First-principles data

crystal  symmetry  case  functional  remark  result
hydroxylated monoclinic ZrO2(-111), with 4.5 bridging OH per nm²  -  O atom (bonded to C, and to Zr of the surface) of intact adsorbed benzaldehyde, coverage 0.75 per nm²  HSE06 ΔSCF on r2SCAN+rVV10 geometries  its lab check passed, but had no case like this; a bond of the surface opens  O 1s core-level binding energy (CLBE, from the surface's pre-adsorption vacuum level, aligned to one measured peak) 535.39 eV; ΔBE(O 1s) vs. the substrate peak 0.76 eV
amorphous indium-gallium oxide (1:1 In:Ga)  -  O atom (bonded to 1 In and 2 Ga; 3.09 Å from the defect) at interstitial H (charge +1; as a hydroxyl; nearest metals Ga at 2.5 Å, In at 2.7 Å, In at 2.7 Å, Ga at 2.8 Å and In at 3.1 Å)  LAK on r2SCAN geometries  such values missed their lab check; a learned potential made the glass  C_Q(¹⁷O) 4.71 MHz
a free-standing (110) film of 2 cation layers cut from α-PbO2-type (Pbcn) SnO2  -  indexed on a 4.7 × 5.7 × 5.2 Å cell, bare  one-shot HSE06 on r2SCAN+rVV10 orbitals and geometries  not checked against measurements  surface energy σ (mean of both faces) 1.3 J/m^2; energy relative to bulk rutile (P42/mnm) 855.9 meV per cation; energy of the parent bulk crystal relative to bulk rutile (P42/mnm) 59.5 meV per cation
COOH adsorbed on Al/Cu-terminated θ-CuAl2(101)  -  -  rev-vdW-DF2  -  q_Bader(ads) -0.71 e; adsorbate-induced work function change, one adsorbate per 1.41 nm² 0.01 eV; maximum harmonic vibrational wavenumber of the adsorbate 3545 cm⁻¹
ordered Hf0.5Zr0.5O2  Pc, No. 7  H_i-Ti_Hf, polar orthorhombic phase, Hf and Zr in alternate (001) planes, charge -3, spin 1, about C1 symmetry, nucleus: Zr with 7 O at 2.07 to 2.34 Å, 3.4 Å from the atom with the most spin  HSE06  hardly checked against measurements for such a metal; the isotropic part is numerically unsure by about 3 MHz; the isotropic part lacks core polarization  A(⁹¹Zr) principal value (smallest in magnitude) 0.54 MHz; ⁹¹Zr principal hyperfine coupling constant of intermediate magnitude 1.17 MHz; ⁹¹Zr principal hyperfine coupling constant of largest magnitude 1.36 MHz
hexagonal Ti2AlN (titanium aluminum nitride)  P63/mmc, No. 194  Mn+1AXn (MAX) phase, pulled along [0001], remaining stress components fully relaxed  r2SCAN  -  transverse strain ε_⊥ orthogonal to [2-1-10] and the load under an applied tensile strain of 1% -0.2 %; transverse strain ε_⊥ orthogonal to [2-1-10] and the load under an applied tensile strain of 2.5% -0.5 %; transverse strain ε_⊥ orthogonal to [2-1-10] and the load under an applied tensile strain of 5% -0.9 %; transverse strain ε_⊥ orthogonal to [2-1-10] and the load under an applied tensile strain of 7.5% -1.2 %; transverse strain ε_⊥ orthogonal to [2-1-10] and the load under an applied tensile strain of 10% -1.5 %; transverse strain ε_⊥ orthogonal to [2-1-10] and the load under an applied tensile strain of 12.5% -1.7 %
wurtzite GaN  -  Cd_Ga-Ca_Ga, charge -1, spin 1/2, about Cs symmetry, nucleus: Ca with 4 N at 2.21 to 2.25 Å, part of the defect, 2.24 Å from the atom with the most spin  HSE06  -  calcium-43 NQCC -2.46 MHz; asymmetry parameter η 0.68; spin density integrated over the atom's Voronoi cell 0.035 electrons; spin-up minus spin-down s occupation in the atom's PAW sphere 0.005 electrons; local p-channel spin population (PAW-sphere projection) 0.009 electrons; N_d↑ − N_d↓ in the atom's PAW sphere 0.022 electrons
amorphous 3:2:1 indium-gallium-zinc oxide  -  In atom (bonded to 5 O and 1 H; to 5 O without the defect; 2.17 Å from the defect) at interstitial H (charge -1; as H on metal; nearest metals In at 1.9 Å, In at 2.2 Å, In at 2.7 Å, In at 2.8 Å and Ga at 2.9 Å)  HSE06 on r2SCAN geometries  such values missed their lab check, which had only other elements; a learned potential made the glass; usually not the lowest form at this charge  nuclear quadrupole interaction constant C_Q(¹¹⁵In) -198 MHz
c-In2O3  -  V_O-N_O, total spin moment of 1 μB in the +2 charge state and 0 μB in the +1 charge state, with a metastable structure in the +2 charge state  r2SCAN  one charge is never the lowest (negative U); from an extrapolated curve; such values missed their lab check  Franck–Condon energy E_FC in final charge state +2, from the ground-state geometry of initial charge state +1 0.59 eV; HR factor, q = +2, starting at the q = +1 geometry 19
a-HfO2 on monolayer WS2  -  O atom (bonded to 3 Hf at 2.01 to 2.28 Å; 2.4 Å from the defect's centre; 3.7 Å into the amorphous HfO2 from the interface) at an O vacancy (charge +2; 2.1 Å into the amorphous HfO2 from the interface) in a stack  PBEsol ΔSCF on HSE06+D3(BJ) geometries  atoms' shifts narrowly missed their lab check; one small model of the interface; includes a wider rearrangement of the stack  O 1s core-level shift with respect to the mean binding energy in the interior of a-HfO2 without the defect 0.64 eV; O 1s initial-state shift with respect to the average binding energy in the interior of the amorphous HfO2 without the defect 0.69 eV; screening contribution to the O 1s binding-energy shift with respect to the average inside the a-HfO2 without the defect -0.05 eV
zinc-blende InP  F-43m  Be on In's site next to Si on In's site, charge 0, Cs symmetry, local vibrational mode: the 12th highest of 12 found about its light atoms, in a phonon gap  r2SCAN  its lab check passed, but had no case like this; further local modes may be missing; the cell may be too small  isotopic shift Δν in the harmonic approximation (³⁰Si relative to ²⁸Si at the Si atom of the defect) -1.9 cm⁻¹
amorphous 1:3:2 indium-gallium-zinc oxide  -  O atom (bonded to 1 Ga and 3 Zn; 3.06 Å from the defect) at an O vacancy holding one H (charge -1; as H on metal; the missing O was bonded to 2 Ga and 1 Zn; nearest metals Ga at 1.5 Å, Ga at 1.6 Å, Zn at 2.0 Å, Ga at 3.5 Å and Zn at 3.5 Å)  r2SCAN  not checked against measurements; a learned potential made the glass; metals trap two of the electrons, and in HSE06 such forms are almost never as stable as charge +1; without the cell's charged background, about 0.2 eV higher per unit of positive charge; with the core hole its sign may differ  initial-state ΔBE(O 1s) vs. the O mean in the defect-free film -0.06 eV; change in the atom's initial-state O 1s binding energy on introducing the defect -0.07 eV
the reaction Mo(CH2CHCH2)4* → Mo(CH2CHCH2)3(CH2CHCH)* + H* on Mo(110) precovered with 2.9 CH2CHCH2 per nm²  -  1.75 nm² cell  RPBE//rev-vdW-DF2  the layer rearranges into a higher form than its reference, and a lower one may exist; the search may have missed a lower arrangement of the layer; a lower path may have been missed; the reactant is unbound in this method, so this means little  E_a from the adsorbed reactant 0.79 eV
β-Si3N4(0001) with 6.0 NH2 and 6.0 NH per nm²  -  etch step (*N)2(*NH)SiF + HCl(g) → (*N)(*NH)SiClF + *NH (HCl breaking the Si-N back bond (to *N)), 1.50 nm² cell  transition-state theory on RPBE//r2SCAN+rVV10  r2SCAN+rVV10 missed its lab check on barriers; a higher saddle may lie on the way; the saddle covers only a later part of the step  log10 of the rate per vacant site in s⁻¹ for barrier crossing from the gas phase, 1 Torr and 250 °C -18.9; log10 of the rate per vacant site in s⁻¹ for barrier crossing from the gas phase, 1 Torr and 600 °C -10.3; log10 k_ads→TS (s⁻¹) at 25 °C, adsorbed state as reactant -30.8; log10 k_ads→TS (s⁻¹) at 250 °C, adsorbed state as reactant -12.0; log10 k_ads→TS (s⁻¹) at 600 °C, adsorbed state as reactant -1.9
amorphous In-Ga-Zn oxide (In:Ga:Zn = 2:3:1)  -  In atom (bonded to 5 O; 3.33 Å from the defect) at an O vacancy holding one H (charge -1; as H on metal; the missing O was bonded to 2 In and 2 Ga; nearest metals Ga at 1.8 Å, In at 2.4 Å, Ga at 2.5 Å, In at 3.1 Å and In at 3.3 Å)  HSE06 on r2SCAN geometries  such values missed their lab check, which had only other elements; a learned potential made the glass; it may ionize in a larger cell; metals trap two of the electrons, and in HSE06 such forms are almost never as stable as charge +1  nuclear quadrupole interaction constant C_Q(¹¹⁵In) -276 MHz
gaseous Ru(CO)3(NH3)  -  name: amminetricarbonylruthenium  G0W0@ωB97X-D3(BJ)//ωB97X-D3(BJ)  not checked against measurements  binding energy of the occupied level numbered 7 from the HOMO, degenerate sets counted once 15.0 eV; binding energy of the occupied level numbered 8 from the HOMO, degenerate sets counted once 15.3 eV; binding energy of the occupied level numbered 9 from the HOMO, degenerate sets counted once 15.5 eV; binding energy of the occupied level numbered 10 from the HOMO, degenerate sets counted once 18.3 eV; binding energy of the occupied level numbered 11 from the HOMO, degenerate sets counted once 18.4 eV; binding energy of the occupied level numbered 12 from the HOMO, degenerate sets counted once 18.4 eV
4H-SiC  -  Pt_Si, 4H polytype, charge +2, on the Si site with 4 C at 1.89 to 1.90 Å, atom: Pt with 4 C at 2.00 to 2.03 Å, part of the defect  HSE06 ΔSCF on r2SCAN geometries  such values missed their lab check, which had only other elements  Pt 4f BE shift referenced to the Pt_i defect with charge 0 2.76 eV
cleavage of CH3OH* into CH2OH* and H* on the (0001) face of ruthenium predosed with 1.9 chd per square nanometre  -  1.59 nm² cell, chd: 1,3-cyclohexadiene  harmonic transition-state theory on RPBE//rev-vdW-DF2  -  log10 of the reverse rate constant in s⁻¹ at 300 °C, per site at unit coverages 4.6
cubic Ge  Fd-3m, No. 227  Al_Ge at a Lomer edge dislocation, Burgers vector 1/2⟨110⟩, line along ⟨110⟩, glide plane (001), core structure: 5/7 ring, one defect per 16.1 Å of line  r2SCAN  the crystal between the cell's cores is strongly sheared  nearest-neighbor distance of Al in bulk, q = -1 2.45 Å; Lowdin charge of Al, bulk defect in charge state -1 0.14 e
Pt(CH2CHCH2)2* → Pt(CH2CHCH2)(CH2CHCH)* + H* elementary reaction on Si-terminated PtSi ((011) facet, axes b < a < c) with an Si precoverage of 15.8 per nm²  -  1.58 nm² surface supercell  optB88-vdW//rev-vdW-DF2  the same calculation in rev-vdW-DF2 missed its lab check on clean surfaces' barriers; the surface itself rearranges; the layer rearranges into a higher form than its reference, and a lower one may exist; the search may have missed a lower arrangement of the layer  E_a from the adsorbed reactant 1.34 eV; E_a,app (from the gas-phase reactant) -1.81 eV
H interstitial in 3:1:2 (In:Si:Zn) amorphous In-Si-Zn oxide  -  average of all samples  HSE06 (relaxed in HSE06)  a learned potential made the glass; not checked against measurements; the RPA puts such levels lower in energy; some of its traps are shallow in r2SCAN, and may ionise in a larger cell  thermodynamic (+1/-1) level measured downwards from the conduction band minimum, with the site optimized separately for each charge state -0.42 eV
luzonite Ga3AlAs4  P-43m  interstitial K, an ordered alloy  DD-RSH-CAM  this charge state isn't settled  nearest-neighbour K–As distance, charge state -1 2.85 Å
wurtzite AlN  P63mc  Ta on Al's site, charge 0, spin 1, about C3v symmetry, nucleus: Al with 4 N at 1.87 to 1.91 Å, 3.31 Å from the atom with the most spin, mean of 3 alike  HSE06  the isotropic part lacks core polarization  isotropic hyperfine parameter a for ²⁷Al 7.78 MHz; ²⁷Al anisotropic hyperfine constant b (A∥ = a + 2b) 0.59 MHz
cubic Ni  Fm-3m, No. 225  densely packed step exposing a triangular microfacet (step B) on the (111) facet, non-reconstructed (221) vicinal slab, 1 ML step height, 7.1 Å terrace width  LDA on rescaled PBEsol geometries  the same calculation in r2SCAN+rVV10 missed its lab check  ledge formation energy per edge repeat unit 447 meV; step formation energy β per unit length 184.6 meV/Å